At the SCAN level, MgCoNi₂B [P4/mmm] (remark: doubtful: the average over energy may be far from the value at the Fermi level itself, and can even change the other way) shows a DOS near EF (about ±0.2 eV) of 0.375 states/eV per atom.
According to GFN1-xTB (tight binding), PbSi₆C₃ [R3m] has a DOS near EF (about ±0.2 eV) of 0.172 states/eV per atom.
At the GGA-PBEsol level, Ti4Pt5Al [P4/mmm] shows a DOS near EF (about ±0.2 eV) of 0.836 states/eV per atom.
At the r²SCAN level, La₂Pt₄InSi₃ [P4̄m2] (+2% (001) biaxial strain) shows a DOS near EF (about ±0.2 eV) of 0.477 states/eV per atom, a strain-induced change in total energy of 6.851 meV atom⁻¹ and an average of the two in-plane principal stresses (tension taken as positive) of 2.513 GPa.
At the r²SCAN level, Heusler ZrCo2Sn [Fm-3m] shows a DOS near EF (about ±0.2 eV) of 0.195 states/eV per atom, an average band velocity magnitude at EF of 5.193 10⁵ m/s, a spin polarization P close to the Fermi level of 95.70 % and a largest local spin magnetic moment μ_spin of 1.240 Bohr magnetons.
At the BEEF-vdW level, TaTi [P4/nmm] shows a DOS near EF (about ±0.2 eV) of 1.919 states/eV per atom and an average band velocity magnitude at EF of 3.218 10⁵ m/s.
According to GGA-PBEsol, WMn₂AlB₄ [Pmmm] has a DOS near EF (about ±0.2 eV) of 0.441 states/eV per atom, a spin polarization P close to the Fermi level of 18.33 %, a largest local spin magnetic moment μ_spin of 1.206 Bohr magnetons, a MAE (positive for easy axis) of 0.018 meV atom⁻¹, an E_MCA/V (easy axis positive) of 0.313 MJ/m³ and an orbital magnetic moment of the most magnetic element of 0.001 Bohr magnetons.
According to GGA-PBEsol, AlYAu₂ [Fm3̄m] has a DOS near EF (about ±0.2 eV) of 0.418 states/eV per atom, an average band velocity magnitude at EF of 8.046 10⁵ m/s, a stiffness matrix element C11 of 137.2 GPa, a stiffness matrix element C12 of 102.7 GPa and a stiffness matrix element C44 of -7.31 GPa.